| compound | system | theory | remark | oxygen-17 quadrupolar coupling C_Q [MHz] |
|---|---|---|---|---|
| low-density a-InGaZnO4 model with ρ = 5.24 g·cm⁻³ | O atom (bonded to 1 In and 3 Zn; 3.42 Å from the defect) at an O vacancy holding one H (charge +1; as H on metal; the missing O was bonded to 2 Ga and 1 Zn; nearest metals Ga at 1.7 Å, Zn at 1.8 Å, Ga at 2.8 Å, Zn at 3.4 Å and Ga at 3.7 Å) | HSE06 on r²SCAN geometries | such values missed their lab check; a learned potential made the glass; the structure isn't a minimum in HSE06; includes a lasting rearrangement of the glass | 1.63 |